DFT results

NbRuAl (Cmcm)
functional: PBEsol
bulk resistivity at room temperature: 45 uOhm cm

SbSCl (P3m1)
functional: PET-MAD-S 1.6+D3(BJ) (machine-learned potential)
V/N: 26 Å³/atom

Ti₂TaW₅ (C2/m)
functional: PBEsol+DMFT
largest screened d-shell local moment in the paramagnetic phase: 0.157 μ_B
max. d-shell μ_inst: 1.592 μ_B
QP mass enhancement: 1.063

Cs2PtCl2Br2 (Pmm2), -1% biaxial strain in the (001) plane
functional: r2SCAN
minimum optical phonon frequency ω_min at the Γ point (imaginary modes negative): 51.33 cm⁻¹
direction-averaged optical dielectric constant: 2.678
orientationally averaged refractive index in the long-wavelength limit: 1.636

Ba2NiHg (R3m)
functional: HSE06
D(E) averaged from about 0.2 eV below to about 0.2 eV above EF: 0.665 states/eV per atom
average Fermi velocity: 3.660 10⁵ m/s

B2 TiRu (Pm3̄m)
functional: PET-OMAD-S (machine-learned potential)
bulk modulus B0: 206 GPa

CaMgSc₄In₆ (C2/m)
functional: LDA
remark: doubtful: it includes the strain energy of another functional's geometry
excess enthalpy over a mechanical mixture of Cmmm MgSc₂In₃ and Cmmm CaSc₂In₃: 13.99 meV/atom

SbAlPAs (Cc)
functional: PBEsol
bulk modulus B0: 45 GPa

MoPt₃ (Pmmn), -1.6% (100) biaxial strain
functional: MEAM (force field)
V/N: 15 Å³/atom

AuInSb (P4/nmm)
functional: rSCAN
V/N: 25 Å³/atom

CoPSe (P213)
functional: LDA
remark: doubtful: it includes the strain energy of another functional's geometry
heat of formation: -0.5 eV atom⁻¹

Rb₂SrSnS₄ (I4̄2m)
functional: TASK
remark: doubtful
reciprocal of the direction-averaged inverse hole effective mass: 2.407 mₑ